{"formula": "VPtTe4", "sg": "P2/m, monoclinic", "xc": "rev-vdW-DF2", "magnetization M [μ_B/atom]": 0.3}
{"formula": "Co6PtNi", "sg": "Pmm2, orthorhombic", "xc": "LDA (VWN)", "magnetization M [μ_B/atom]": 1.3}
{"formula": "ZrRu2N", "sg": "P4/nmm", "xc": "GGA-PBEsol", "magnetization M [μ_B/atom]": 0.1}
{"formula": "L21 Co2FeSi", "case": "sheared by +5.4% between the [001] and [110] axes", "xc": "GGA-PBEsol", "magnetization M [μ_B/atom]": 1.3, "expt.": "unstrained Co2FeSi (L2_1, Fm-3m): saturation moment per atom = 1.5 μB (ordered bulk samples)"}
{"formula": "Ta5WCo4", "sg": "P4/mmm, tetragonal", "case": "lattice fixed to that of Ta5WMo4", "xc": "r2SCAN+rVV10", "magnetization M [μ_B/atom]": 0.7}
{"formula": "UPtSb", "sg": "P63/mmc", "xc": "LDA", "magnetization M [μ_B/atom]": 0.7}
{"formula": "KFeSe2", "sg": "C2/c, monoclinic", "xc": "TASK", "magnetization M [μ_B/atom]": 0.0}
{"formula": "CoFe5", "sg": "Amm2, orthorhombic", "xc": "HSE03", "magnetization M [μ_B/atom]": 2.6}